Crystal	Space group	Functional	Volume [Å³/atom]
Sc2Nb2AuAg	Cm	SevenNet-0 (machine-learned potential)	19.5